Relaxed structures from a DFT study of the reaction Rh(CH2CHCH2)(CO)2* → Rh(CH2CHCH)(CO)2* + H* on Rh(111) precovered with 6.0 NH per nm²

They can include metastable forms and reference structures, such as a clean host or a free molecule. Learned potentials proposed many of the starting structures, and made any amorphous part.

A slab (H6N6Rh64), relaxed in rev-vdW-DF2 with the first 32 atoms held:
76
Lattice="10.7803 0 0 -5.3901 9.336 0 0 0 25" pbc="T T F"
Rh 0 1.556 6
Rh 2.695 1.556 6
Rh 5.39 1.556 6
Rh 8.085 1.556 6
Rh -1.347 3.89 6
Rh 1.347 3.89 6
Rh 4.043 3.89 6
Rh 6.738 3.89 6
Rh -2.695 6.224 6
Rh 0 6.224 6
Rh 2.695 6.224 6
Rh 5.39 6.224 6
Rh -4.043 8.558 6
Rh -1.348 8.558 6
Rh 1.348 8.558 6
Rh 4.043 8.558 6
Rh 1.347 0.778 8.2
Rh 4.043 0.778 8.2
Rh 6.738 0.778 8.2
Rh 9.433 0.778 8.2
Rh 0 3.112 8.2
Rh 2.695 3.112 8.2
Rh 5.39 3.112 8.2
Rh 8.085 3.112 8.2
Rh -1.347 5.446 8.2
Rh 1.347 5.446 8.2
Rh 4.043 5.446 8.2
Rh 6.738 5.446 8.2
Rh -2.695 7.78 8.2
Rh 0 7.78 8.2
Rh 2.695 7.78 8.2
Rh 5.39 7.78 8.2
Rh 0.005 -0.001 10.344
Rh -1.346 2.339 10.344
Rh 2.696 0.008 10.391
Rh 8.079 0.004 10.358
Rh 1.354 2.346 10.411
Rh 4.044 2.342 10.372
Rh 6.727 2.341 10.385
Rh -2.696 4.669 10.38
Rh 0 4.668 10.408
Rh 2.698 4.668 10.365
Rh 5.388 4.658 10.376
Rh -1.353 7.002 10.359
Rh 1.343 6.994 10.356
Rh 4.041 6.979 10.378
Rh 6.737 6.993 10.368
Rh -0.01 9.331 10.358
Rh 0.004 1.507 12.537
Rh -4.141 8.559 12.526
Rh 1.418 8.609 12.516
Rh 4.03 8.557 12.529
Rh 5.397 1.495 12.594
Rh 8.084 1.513 12.611
Rh -1.368 3.81 12.588
Rh -2.722 6.255 12.557
Rh 2.669 6.298 12.602
Rh 5.375 6.265 12.595
Rh 2.673 1.497 12.737
Rh 1.29 3.905 12.743
Rh 4.057 3.903 12.698
Rh 6.733 3.878 12.718
Rh -0.049 6.233 12.676
Rh -1.352 8.518 12.698
N 4.119 0.741 13.884
N 8.125 3.027 13.875
N 2.672 3.099 13.883
N 5.388 4.782 13.883
N 1.359 5.56 13.87
N -1.459 6.934 13.888
H 4.147 0.772 14.91
H 8.165 2.986 14.9
H 2.684 3.102 14.911
H 5.378 4.833 14.909
H 1.38 5.588 14.897
H -1.492 6.91 14.916
